First-principles data

Within AM05, HfSiC2 [R3m] (at 9 GPa) is found to have a calculated minimum vertical band gap of 1.168 eV.